Relaxed structures from a DFT study of CH3 adsorbed on Ru(10-15) precovered with 8.9 O per nm²

They can include metastable forms and reference structures, such as a clean host or a free molecule. Learned potentials proposed many of the starting structures, and made any amorphous part.

A slab (CH3O12Ru80), relaxed in rev-vdW-DF2 with the first 40 atoms held:
96
Lattice="12.5651 0 0 -1.1695 10.7792 0 0 0 22.5" pbc="T T F"
Ru 6.883 0.747 6
Ru 6.591 3.442 6
Ru 6.299 6.136 6
Ru 6.006 8.831 6
Ru 0.308 0.034 6.134
Ru 0.016 2.728 6.134
Ru -0.276 5.423 6.134
Ru -0.569 8.118 6.134
Ru 4.544 1.856 6.804
Ru 4.252 4.551 6.804
Ru 3.96 7.246 6.804
Ru 3.667 9.941 6.804
Ru 10.535 1.143 6.937
Ru 10.242 3.838 6.937
Ru 9.95 6.533 6.937
Ru 9.657 9.227 6.937
Ru 2.498 0.271 7.607
Ru 2.205 2.966 7.607
Ru 1.913 5.661 7.607
Ru 1.621 8.355 7.607
Ru 8.196 2.252 7.741
Ru 7.903 4.947 7.741
Ru 7.611 7.642 7.741
Ru 7.318 10.337 7.741
Ru 0.159 1.381 8.411
Ru -0.134 4.075 8.411
Ru -0.426 6.77 8.411
Ru -0.718 9.465 8.411
Ru 6.149 0.667 8.544
Ru 5.857 3.362 8.544
Ru 5.564 6.057 8.544
Ru 5.272 8.752 8.544
Ru 10.385 2.49 9.214
Ru 10.092 5.185 9.214
Ru 9.8 7.88 9.214
Ru 9.508 10.574 9.214
Ru 3.81 1.777 9.348
Ru 3.518 4.471 9.348
Ru 3.225 7.166 9.348
Ru 2.933 9.861 9.348
Ru 8.339 0.904 10.005
Ru 8.047 3.599 10.006
Ru 7.754 6.295 10.007
Ru 7.463 8.988 10.006
Ru 1.779 0.195 10.118
Ru 1.485 2.888 10.123
Ru 1.195 5.581 10.118
Ru 0.903 8.278 10.119
Ru 5.982 2.014 10.802
Ru 5.691 4.709 10.804
Ru 5.397 7.4 10.806
Ru 5.103 10.099 10.805
Ru 11.384 6.695 10.941
Ru 11.094 9.376 10.941
Ru 11.977 1.317 10.953
Ru 11.688 3.978 10.953
Ru 3.928 0.425 11.593
Ru 3.637 3.122 11.597
Ru 3.343 5.819 11.594
Ru 3.054 8.511 11.595
Ru 9.399 5.112 11.837
Ru 9.107 7.804 11.845
Ru 8.814 10.496 11.838
Ru 9.702 2.415 11.855
Ru 1.714 1.544 12.338
Ru 1.419 4.25 12.338
Ru 1.114 6.934 12.333
Ru 0.822 9.636 12.334
Ru 7.476 0.811 12.514
Ru 7.181 3.507 12.518
Ru 6.902 6.202 12.517
Ru 6.608 8.897 12.516
O 9.284 0.997 13.232
Ru 11.988 2.664 13.229
O 8.989 3.712 13.23
Ru 11.689 5.361 13.166
O 8.72 6.398 13.245
Ru 11.386 8.052 13.171
O 8.426 9.095 13.245
Ru 11.105 10.745 13.165
Ru 5.28 1.935 13.352
Ru 4.989 4.635 13.354
Ru 4.7 7.327 13.355
Ru 4.406 10.019 13.355
O 0.744 1.415 14.061
O 0.445 4.168 14.061
O 0.112 6.834 14.059
O -0.179 9.519 14.059
O 5.252 0.57 14.694
O 4.972 3.267 14.694
O 4.671 5.961 14.696
O 4.372 8.654 14.696
C 11.044 2.559 15.134
H 10.537 1.589 15.201
H 10.316 3.378 15.19
H 11.844 2.662 15.874

A slab (CH3O12Ru80), relaxed in rev-vdW-DF2 with the first 40 atoms held:
96
Lattice="12.5651 0 0 -1.1695 10.7792 0 0 0 22.5" pbc="T T F"
Ru 6.883 0.747 6
Ru 6.591 3.442 6
Ru 6.299 6.136 6
Ru 6.006 8.831 6
Ru 0.308 0.034 6.134
Ru 0.016 2.728 6.134
Ru -0.276 5.423 6.134
Ru -0.569 8.118 6.134
Ru 4.544 1.856 6.804
Ru 4.252 4.551 6.804
Ru 3.96 7.246 6.804
Ru 3.667 9.941 6.804
Ru 10.535 1.143 6.937
Ru 10.242 3.838 6.937
Ru 9.95 6.533 6.937
Ru 9.657 9.227 6.937
Ru 2.498 0.271 7.607
Ru 2.205 2.966 7.607
Ru 1.913 5.661 7.607
Ru 1.621 8.355 7.607
Ru 8.196 2.252 7.741
Ru 7.903 4.947 7.741
Ru 7.611 7.642 7.741
Ru 7.318 10.337 7.741
Ru 0.159 1.381 8.411
Ru -0.134 4.075 8.411
Ru -0.426 6.77 8.411
Ru -0.718 9.465 8.411
Ru 6.149 0.667 8.544
Ru 5.857 3.362 8.544
Ru 5.564 6.057 8.544
Ru 5.272 8.752 8.544
Ru 10.385 2.49 9.214
Ru 10.092 5.185 9.214
Ru 9.8 7.88 9.214
Ru 9.508 10.574 9.214
Ru 3.81 1.777 9.348
Ru 3.518 4.471 9.348
Ru 3.225 7.166 9.348
Ru 2.933 9.861 9.348
Ru 8.349 0.903 10.017
Ru 8.051 3.607 9.996
Ru 7.761 6.292 10.001
Ru 7.466 8.981 9.997
Ru 1.754 0.186 10.093
Ru 1.478 2.9 10.106
Ru 1.196 5.577 10.131
Ru 0.905 8.294 10.145
Ru 5.967 2.011 10.815
Ru 5.684 4.705 10.804
Ru 5.383 7.398 10.809
Ru 5.085 10.096 10.815
Ru 11.681 3.992 10.909
Ru 11.392 6.684 10.932
Ru 11.095 9.376 10.939
Ru 11.988 1.308 10.962
Ru 3.989 0.432 11.623
Ru 3.651 3.155 11.595
Ru 3.338 5.815 11.606
Ru 3.064 8.495 11.606
Ru 9.687 2.403 11.817
Ru 9.418 5.113 11.839
Ru 9.112 7.794 11.833
Ru 8.784 10.495 11.813
Ru 1.615 1.581 12.317
Ru 1.374 4.181 12.354
Ru 1.094 6.948 12.352
Ru 0.737 9.622 12.419
Ru 7.477 0.812 12.517
Ru 7.228 3.513 12.497
Ru 6.914 6.201 12.505
Ru 6.632 8.89 12.495
Ru 12.176 0.037 13.187
O 9.282 0.999 13.223
Ru 11.979 2.56 13.184
O 9.061 3.701 13.237
Ru 11.709 5.37 13.173
O 8.732 6.397 13.242
Ru 11.375 8.005 13.172
O 8.454 9.094 13.235
O 2.858 0.389 13.273
Ru 5.352 1.983 13.369
Ru 5.019 4.639 13.359
Ru 4.727 7.32 13.363
Ru 4.481 9.987 13.372
O 0.378 4.057 14.082
O 0.147 6.831 14.107
O -0.361 9.551 14.118
O 5.416 0.586 14.68
O 5.055 3.288 14.726
O 4.713 5.959 14.707
O 4.493 8.65 14.73
C 11.681 1.457 14.993
H 11.444 0.354 15.098
H 10.719 1.93 15.259
H -0.084 1.69 15.705

A slab (CH3O12Ru80), relaxed in rev-vdW-DF2 with the first 40 atoms held:
96
Lattice="12.5651 0 0 -1.1695 10.7792 0 0 0 22.5" pbc="T T F"
Ru 6.883 0.747 6
Ru 6.591 3.442 6
Ru 6.299 6.136 6
Ru 6.006 8.831 6
Ru 0.308 0.034 6.134
Ru 0.016 2.728 6.134
Ru -0.276 5.423 6.134
Ru -0.569 8.118 6.134
Ru 4.544 1.856 6.804
Ru 4.252 4.551 6.804
Ru 3.96 7.246 6.804
Ru 3.667 9.941 6.804
Ru 10.535 1.143 6.937
Ru 10.242 3.838 6.937
Ru 9.95 6.533 6.937
Ru 9.657 9.227 6.937
Ru 2.498 0.271 7.607
Ru 2.205 2.966 7.607
Ru 1.913 5.661 7.607
Ru 1.621 8.355 7.607
Ru 8.196 2.252 7.741
Ru 7.903 4.947 7.741
Ru 7.611 7.642 7.741
Ru 7.318 10.337 7.741
Ru 0.159 1.381 8.411
Ru -0.134 4.075 8.411
Ru -0.426 6.77 8.411
Ru -0.718 9.465 8.411
Ru 6.149 0.667 8.544
Ru 5.857 3.362 8.544
Ru 5.564 6.057 8.544
Ru 5.272 8.752 8.544
Ru 10.385 2.49 9.214
Ru 10.092 5.185 9.214
Ru 9.8 7.88 9.214
Ru 9.508 10.574 9.214
Ru 3.81 1.777 9.348
Ru 3.518 4.471 9.348
Ru 3.225 7.166 9.348
Ru 2.933 9.861 9.348
Ru 8.34 0.904 10.006
Ru 8.046 3.601 10.007
Ru 7.756 6.294 10.006
Ru 7.462 8.989 10.005
Ru 1.778 0.194 10.123
Ru 1.487 2.886 10.118
Ru 1.196 5.583 10.119
Ru 0.902 8.28 10.118
Ru 5.984 2.014 10.804
Ru 5.689 4.705 10.806
Ru 5.396 7.404 10.805
Ru 5.104 10.098 10.802
Ru 11.677 4 10.941
Ru 11.386 6.681 10.941
Ru 11.98 1.283 10.953
Ru 11.1 9.401 10.953
Ru 3.929 0.427 11.596
Ru 3.636 3.124 11.594
Ru 3.347 5.816 11.595
Ru 3.051 8.509 11.593
Ru 9.691 2.418 11.837
Ru 9.4 5.11 11.845
Ru 9.106 7.802 11.839
Ru 8.825 10.499 11.855
Ru 1.712 1.554 12.338
Ru 1.407 4.239 12.334
Ru 1.114 6.941 12.334
Ru 0.836 9.628 12.337
Ru 7.472 0.812 12.517
Ru 7.194 3.507 12.517
Ru 6.901 6.203 12.516
Ru 6.6 8.896 12.514
O 9.28 1.018 13.228
Ru 11.98 2.665 13.166
O 9.012 3.703 13.244
Ru 11.679 5.356 13.171
O 8.719 6.4 13.245
Ru 11.398 8.05 13.165
O 8.408 9.083 13.234
Ru 11.11 10.744 13.229
Ru 5.281 1.94 13.354
Ru 4.992 4.633 13.355
Ru 4.699 7.325 13.355
Ru 4.403 10.019 13.352
O 0.735 1.471 14.06
O 0.405 4.138 14.059
O 0.113 6.822 14.059
O -0.13 9.498 14.061
O 5.263 0.572 14.693
O 4.962 3.267 14.696
O 4.663 5.959 14.696
O 4.374 8.654 14.694
H 10.483 0.507 15.129
C 10.169 10.601 15.133
H 9.835 9.564 15.267
H 12.101 0.101 15.869

A slab (CH3O12Ru80), relaxed in rev-vdW-DF2 with the first 40 atoms held:
96
Lattice="12.5651 0 0 -1.1695 10.7792 0 0 0 22.5" pbc="T T F"
Ru 6.883 0.747 6
Ru 6.591 3.442 6
Ru 6.299 6.136 6
Ru 6.006 8.831 6
Ru 0.308 0.034 6.134
Ru 0.016 2.728 6.134
Ru -0.276 5.423 6.134
Ru -0.569 8.118 6.134
Ru 4.544 1.856 6.804
Ru 4.252 4.551 6.804
Ru 3.96 7.246 6.804
Ru 3.667 9.941 6.804
Ru 10.535 1.143 6.937
Ru 10.242 3.838 6.937
Ru 9.95 6.533 6.937
Ru 9.657 9.227 6.937
Ru 2.498 0.271 7.607
Ru 2.205 2.966 7.607
Ru 1.913 5.661 7.607
Ru 1.621 8.355 7.607
Ru 8.196 2.252 7.741
Ru 7.903 4.947 7.741
Ru 7.611 7.642 7.741
Ru 7.318 10.337 7.741
Ru 0.159 1.381 8.411
Ru -0.134 4.075 8.411
Ru -0.426 6.77 8.411
Ru -0.718 9.465 8.411
Ru 6.149 0.667 8.544
Ru 5.857 3.362 8.544
Ru 5.564 6.057 8.544
Ru 5.272 8.752 8.544
Ru 10.385 2.49 9.214
Ru 10.092 5.185 9.214
Ru 9.8 7.88 9.214
Ru 9.508 10.574 9.214
Ru 3.81 1.777 9.348
Ru 3.518 4.471 9.348
Ru 3.225 7.166 9.348
Ru 2.933 9.861 9.348
Ru 8.355 0.9 10.01
Ru 8.056 3.602 10.011
Ru 7.758 6.304 9.994
Ru 7.47 8.985 10.002
Ru 1.77 0.189 10.115
Ru 1.451 2.884 10.078
Ru 1.185 5.583 10.119
Ru 0.901 8.28 10.134
Ru 5.957 2.014 10.815
Ru 5.676 4.701 10.811
Ru 5.39 7.4 10.805
Ru 5.087 10.088 10.811
Ru 11.677 4.004 10.946
Ru 11.393 6.688 10.934
Ru 11.105 9.383 10.933
Ru 11.987 1.293 10.961
Ru 3.952 0.397 11.588
Ru 3.682 3.129 11.645
Ru 3.359 5.831 11.595
Ru 3.051 8.516 11.598
Ru 9.663 2.402 11.813
Ru 9.394 5.11 11.822
Ru 9.127 7.804 11.841
Ru 8.801 10.498 11.82
Ru 1.612 1.544 12.329
Ru 1.31 4.217 12.322
Ru 1.127 6.889 12.338
Ru 0.797 9.673 12.343
Ru 7.481 0.805 12.502
Ru 7.179 3.504 12.516
Ru 6.925 6.207 12.498
Ru 6.627 8.893 12.505
Ru 12.272 0.016 13.168
O 9.283 1.001 13.225
O 8.979 3.695 13.203
O 8.747 6.401 13.237
Ru 11.43 8.026 13.182
O 8.456 9.101 13.234
Ru 11.915 2.505 13.256
O 2.526 3.006 13.321
Ru 11.691 5.321 13.264
Ru 5.347 1.909 13.374
Ru 5.053 4.677 13.371
Ru 4.722 7.333 13.358
Ru 4.43 10.007 13.364
O 0.16 6.765 14.073
O -0.186 9.563 14.068
O 11.267 3.954 14.401
O 5.336 0.563 14.723
O 5.12 3.284 14.686
O 4.759 5.983 14.726
O 4.417 8.653 14.711
C 11.663 1.235 15.015
H 11.561 0.111 15.106
H 10.666 1.595 15.304
H -0.117 1.534 15.722

A slab (CH3O12Ru80), relaxed in rev-vdW-DF2 with the first 40 atoms held:
96
Lattice="12.5651 0 0 -1.1695 10.7792 0 0 0 22.5" pbc="T T F"
Ru 6.883 0.747 6
Ru 6.591 3.442 6
Ru 6.299 6.136 6
Ru 6.006 8.831 6
Ru 0.308 0.034 6.134
Ru 0.016 2.728 6.134
Ru -0.276 5.423 6.134
Ru -0.569 8.118 6.134
Ru 4.544 1.856 6.804
Ru 4.252 4.551 6.804
Ru 3.96 7.246 6.804
Ru 3.667 9.941 6.804
Ru 10.535 1.143 6.937
Ru 10.242 3.838 6.937
Ru 9.95 6.533 6.937
Ru 9.657 9.227 6.937
Ru 2.498 0.271 7.607
Ru 2.205 2.966 7.607
Ru 1.913 5.661 7.607
Ru 1.621 8.355 7.607
Ru 8.196 2.252 7.741
Ru 7.903 4.947 7.741
Ru 7.611 7.642 7.741
Ru 7.318 10.337 7.741
Ru 0.159 1.381 8.411
Ru -0.134 4.075 8.411
Ru -0.426 6.77 8.411
Ru -0.718 9.465 8.411
Ru 6.149 0.667 8.544
Ru 5.857 3.362 8.544
Ru 5.564 6.057 8.544
Ru 5.272 8.752 8.544
Ru 10.385 2.49 9.214
Ru 10.092 5.185 9.214
Ru 9.8 7.88 9.214
Ru 9.508 10.574 9.214
Ru 3.81 1.777 9.348
Ru 3.518 4.471 9.348
Ru 3.225 7.166 9.348
Ru 2.933 9.861 9.348
Ru 8.349 0.908 10.013
Ru 8.054 3.607 10
Ru 7.762 6.289 9.995
Ru 7.474 8.982 10.006
Ru 1.744 0.191 10.08
Ru 1.479 2.89 10.121
Ru 1.196 5.58 10.135
Ru 0.891 8.274 10.118
Ru 5.966 2.01 10.816
Ru 5.678 4.705 10.81
Ru 5.381 7.397 10.806
Ru 5.082 10.103 10.814
Ru 11.687 3.998 10.915
Ru 11.394 6.693 10.931
Ru 11.982 1.313 10.954
Ru 11.094 9.377 10.966
Ru 3.978 0.432 11.643
Ru 3.659 3.152 11.592
Ru 3.35 5.812 11.594
Ru 3.067 8.496 11.592
Ru 9.691 2.408 11.822
Ru 9.422 5.11 11.839
Ru 9.099 7.798 11.822
Ru 8.774 10.488 11.803
Ru 1.6 1.544 12.338
Ru 1.1 6.986 12.345
Ru 0.724 9.627 12.326
Ru 1.396 4.194 12.352
Ru 7.481 0.813 12.517
Ru 7.228 3.514 12.499
Ru 6.914 6.2 12.506
Ru 6.601 8.89 12.501
Ru 12.157 0.078 13.236
O 9.297 0.994 13.217
Ru 12.011 2.589 13.176
O 9.061 3.703 13.24
Ru 11.731 5.386 13.18
O 8.739 6.4 13.231
Ru 11.407 8.031 13.243
O 8.396 9.084 13.211
O 2.812 0.305 13.309
Ru 5.352 1.981 13.373
Ru 5.02 4.638 13.361
Ru 4.719 7.317 13.362
Ru 4.469 9.995 13.373
O 0.404 4.084 14.076
O 0.173 6.873 14.109
O 10.736 9.334 14.375
O 5.405 0.59 14.688
O 5.056 3.288 14.728
O 4.701 5.96 14.707
O 4.462 8.651 14.723
C 11.6 1.699 15.062
H 11.35 0.634 15.25
H 10.656 2.242 15.244
H -0.169 2.005 15.751

A slab (O12Ru80), relaxed in rev-vdW-DF2 with the first 40 atoms held:
92
Lattice="12.5651 0 0 -1.1695 10.7792 0 0 0 22.5" pbc="T T F"
Ru 6.883 0.747 6
Ru 6.591 3.442 6
Ru 6.299 6.136 6
Ru 6.006 8.831 6
Ru 0.308 0.034 6.134
Ru 0.016 2.728 6.134
Ru -0.276 5.423 6.134
Ru -0.569 8.118 6.134
Ru 4.544 1.856 6.804
Ru 4.252 4.551 6.804
Ru 3.96 7.246 6.804
Ru 3.667 9.941 6.804
Ru 10.535 1.143 6.937
Ru 10.242 3.838 6.937
Ru 9.95 6.533 6.937
Ru 9.657 9.227 6.937
Ru 2.498 0.271 7.607
Ru 2.205 2.966 7.607
Ru 1.913 5.661 7.607
Ru 1.621 8.355 7.607
Ru 8.196 2.252 7.741
Ru 7.903 4.947 7.741
Ru 7.611 7.642 7.741
Ru 7.318 10.337 7.741
Ru 0.159 1.381 8.411
Ru -0.134 4.075 8.411
Ru -0.426 6.77 8.411
Ru -0.718 9.465 8.411
Ru 6.149 0.667 8.544
Ru 5.857 3.362 8.544
Ru 5.564 6.057 8.544
Ru 5.272 8.752 8.544
Ru 10.385 2.49 9.214
Ru 10.092 5.185 9.214
Ru 9.8 7.88 9.214
Ru 9.508 10.574 9.214
Ru 3.81 1.777 9.348
Ru 3.518 4.471 9.348
Ru 3.225 7.166 9.348
Ru 2.933 9.861 9.348
Ru 8.344 0.902 10.013
Ru 8.053 3.608 9.997
Ru 7.763 6.292 10.001
Ru 7.466 8.981 9.998
Ru 1.756 0.185 10.096
Ru 1.482 2.899 10.107
Ru 1.198 5.579 10.132
Ru 0.907 8.292 10.146
Ru 5.97 2.01 10.817
Ru 5.681 4.705 10.805
Ru 5.386 7.401 10.806
Ru 5.088 10.098 10.817
Ru 11.976 1.308 10.932
Ru 11.68 3.987 10.924
Ru 11.398 6.681 10.929
Ru 11.094 9.382 10.938
Ru 3.991 0.433 11.623
Ru 3.655 3.155 11.592
Ru 3.338 5.816 11.611
Ru 3.068 8.493 11.607
Ru 9.679 2.402 11.811
Ru 9.415 5.113 11.834
Ru 9.11 7.797 11.828
Ru 8.786 10.499 11.811
Ru 1.602 1.578 12.319
Ru 1.376 4.186 12.343
Ru 1.094 6.95 12.354
Ru 0.739 9.614 12.425
Ru 7.495 0.814 12.517
Ru 7.226 3.516 12.498
Ru 6.917 6.202 12.502
Ru 6.637 8.892 12.496
Ru 11.959 2.584 13.138
Ru 12.175 0.047 13.158
O 9.314 1.006 13.236
O 9.06 3.703 13.232
Ru 11.707 5.383 13.171
O 8.736 6.399 13.237
Ru 11.374 8.001 13.168
O 8.463 9.096 13.233
O 2.846 0.386 13.264
Ru 5.355 1.98 13.368
Ru 5.02 4.642 13.359
Ru 4.73 7.321 13.361
Ru 4.486 9.992 13.372
O 0.36 4.02 14.069
O 0.149 6.835 14.115
O -0.406 9.585 14.116
O 5.415 0.587 14.681
O 5.051 3.288 14.72
O 4.716 5.962 14.707
O 4.493 8.652 14.725
